aqueous-phase Al–O bond scission by HF<sub>2</sub>⁻ in the aluminum silicate model cluster [Al(OH)<sub>3</sub>-OSi(OH)<sub>3</sub>]⁻, 3 further explicit waters, etchant at 1 mol/L, a path on which the metal first binds the new group by PBE0-D3(BJ)/SMD//B3LYP-D4 (remark: this method missed its lab check; continuum solvation is poor at so high a charge; includes the metal's uptake of water; the metal may hold too few waters; forms with a further bridge, which can be much lower, were left out) -> Gibbs energy of the reactant complex relative to the separated reactants (25 °C) 0.3 kJ/mol, Gibbs energy of the first transition state relative to the separated reactants (Al-F forms, 25 °C) 34.2 kJ/mol, Gibbs energy of the first intermediate relative to the separated reactants (with the bond whole and a new group other than water on the metal, 25 °C) -27.3 kJ/mol, Gibbs energy of the second transition state relative to the separated reactants (Al-F forms, 25 °C) 0.8 kJ/mol, Gibbs energy of the second intermediate relative to the separated reactants (with the bond whole and a new group other than water on the metal, 25 °C) -14.6 kJ/mol, Gibbs energy of the third transition state relative to the separated reactants (Al-O breaks, 25 °C) 20.1 kJ/mol
a free-standing (0001) film of 6 cation layers cut from wurtzite (P63mc) AlN, 2×2 cell, with 3 × (F⁻ added on the positive face and H⁺ added on the negative face) per 33 Å² cell by r²SCAN+rVV10 (remark: the same calculation in HSE06 missed its lab check; sensitive to the arrangement of H; the k-mesh can miss a band edge) -> ionisation energy (from the bulk band edge, polarization's positive face) 9.64 eV, ionisation energy (from the bulk band edge, polarization's negative face) 4.26 eV
one Sr atom on a free-standing 1H-TaS<sub>2</sub> monolayer with a top-bottom S vacancy pair at the closest possible separation by rev-vdW-DF2 (remark: the same calculation in r2SCAN+rVV10 missed its lab check; a lower state that displaces an atom of the sheet isn't counted) -> binding energy (at its deepest site, against the free atom, positive if bound) 4.45 eV, energy relative to bulk Sr (at its deepest site) -2.86 eV, energy relative to an adatom on the pristine sheet (at its deepest site) 0.30 eV
alpha-PbO<sub>2</sub>-type polymorph of TiO<sub>2</sub> with 2 scandium and 1 molybdenum co-substituted for titanium in every 8 formula units, lowest arrangement found, stress-free, space group P1 by HSE06 on r²SCAN+rVV10 geometries (remark: not checked against measurements; the α-PbO2-type cell's phonons weren't tested) -> calculated band gap 3.58 eV
bare Cu(111), reaction C5H4N* + H2 → pyridine + H* at a full inhibitor layer of pyridine (bound by pyridine → C5H4N* + ½ H2; 4.7 per nm²), 1.48 nm² cell, gas at 10 Pa by transition-state theory on rev-vdW-DF2//r²SCAN+rVV10 (remark: r2SCAN+rVV10 missed its lab check on layers' densities and losses) -> log10 of the reverse rate constant in s⁻¹ (250 °C) 0.9, log10 of the reaction probability per collision (250 °C) -9.9
substitutional Ru on the Al site at the RuAl(110)/Ti(0001) coincidence interface, substituting for Al 1.3 Å from the interface plane, one antisite atom per 1.26 nm², matched at 10:18 surface cells, rotated by 5.3°, Ti strained by -2.2% and -4.2% by r²SCAN (remark: not checked against measurements; an idealized interface, with no sites tried inside the Ti; a lower structure may exist; a lower, rearranged form isn't counted) -> segregation energy from a substitutional site in bulk RuAl (negative if bound) -0.21 eV
a-InGaZnO<sub>4</sub> at a low density of 5.24 g/cm³, O atom (bonded to 1 In and 2 Zn; to 1 In, 2 Ga and 1 Zn without the defect; 2.73 Å from the defect) at an O vacancy (charge 0; the missing O was bonded to 2 In and 2 Zn; nearest metals In at 1.8 Å, In at 2.2 Å, Zn at 2.5 Å and Zn at 2.6 Å) by LAK on r²SCAN geometries (remark: such values missed their lab check; a learned potential made the glass) -> quadrupole coupling C_Q of ¹⁷O 4.16 MHz
polar orthorhombic (Pca21) HfO2 with Al on 6.25% of the cation sites and compensating vacancies on 1.56% of the O sites, (111) film at -2% biaxial strain, one quasi-random Hf30Al2O63 cell, uniform polarization reversal through the tetragonal structure by PBEsol (remark: not checked against measurements; the polar phase is strongly distorted; the tetragonal structure is distorted) -> switching barrier 37.1 meV per formula unit, energy of the reversed state relative to the start, with the dopants left in place 31.9 meV per formula unit, spontaneous polarization (half the charge switched along c) 40.9 μC/cm²
diamond cubic Si in Fd-3m, interstitial Re, charge -1, spin 1, about Td symmetry, nucleus: Si with 4 Si at 2.31 to 2.39 Å and 1 Re at 2.46 Å, 2.46 Å from the atom with the most spin, mean of 4 alike by PBEsol on HSE06 geometries (remark: sensitive to the k-mesh) -> net spin on the atom (in its Voronoi cell) 0.126 electrons
P substituting for one W atom at a depth of 1.2 Å in Si-terminated tetragonal WSi<sub>2</sub>(112), P relaxes off the site by BEEF-vdW on rescaled rev-vdW-DF2 geometries (remark: the same calculation in rev-vdW-DF2 missed its lab check on pure metals) -> substitution energy (P taken from gaseous PH3 minus 3/2 H2, W returned to solid W) 1.67 eV, segregation energy (from the like site 5.1 Å deep, negative if this site is favored) -2.21 eV
amorphous multicomponent oxide with In, Ga and Zn cations in a mole ratio of 4:1:1, nearest metal to an H on metal at interstitial H (charge -1) by HSE06 ΔSCF on r²SCAN geometries (remark: not checked against measurements; a learned potential made the glass; some sites aren't minima in HSE06; some sites include a lasting rearrangement of the glass; most sites probably have a lower form) -> scatter (1σ) of the core-level In 3d binding-energy shift (over 11 sites where that is In) 0.19 eV
cleavage of adsorbed Ti(CH<sub>3</sub>)Cl<sub>3</sub> into adsorbed Ti(CH<sub>3</sub>)Cl<sub>2</sub> and one Cl adatom on the Si-terminated (021) face of TiSi<sub>2</sub> in the C49 structure (lattice constants ordered a < c < b) by harmonic transition-state theory on RPBE//rev-vdW-DF2 (remark: DFT didn't follow the whole path; the reactant is unbound in this method, so this means little) -> log10 of the forward rate constant in s⁻¹ (200 °C) 8.4, log10 of the forward rate constant in s⁻¹ (300 °C) 9.1, log10 of the forward rate constant in s⁻¹ (400 °C) 9.5